Within r²SCAN+rVV10, glassy Si–Zr–O–N (27.4 at.% Si, 8.6 at.% Zr, 48 at.% O and 16 at.% N) (remark: a learned potential made the glass; this method failed its lab check; its conductivities tend to be low) is found to have a κAF at 100 K of 0.389 W/(m K), a κAF at 150 K of 0.550 W/(m K), a κAF at 200 K of 0.665 W/(m K), a κAF at 250 K of 0.750 W/(m K), a κAF at 400 K of 0.906 W/(m K) and a κAF at 500 K of 0.963 W/(m K). glassy Si–B–Na–O (20 at.% Si, 10 at.% B, 10 at.% Na and 60 at.% O) was studied in r²SCAN+rVV10 (remark: a learned potential made the glass; the cells have voids; this method failed its lab check; its conductivities tend to be low), where its κAF at 600 K equals 0.812 W/(m K). amorphous La66Si22Hf12 oxide was studied in r2SCAN meta-GGA (remark: a learned potential made the glass), where its total dielectric constant (electronic + ionic) equals 19.385. Within r²SCAN+rVV10, glassy Al–La–Ca–O (24.8 at.% Al, 9.9 at.% La, 6.6 at.% Ca and 58.7 at.% O) (remark: a learned potential made the glass; this method failed its lab check; its conductivities tend to be low) is found to have a κAF at room temperature of 0.885 W/(m K) and a Dth at room temperature of 0.407 mm²/s.